DFT results

CsZnBiF6 [P312], -1.5% biaxial strain in the (10-10) plane, other dimensions held / evGW0@PBEsol / calculated E_gap 7.76 eV
NbTa2C2 [R-3m] / SG4 / calculated E_gap 0.00 eV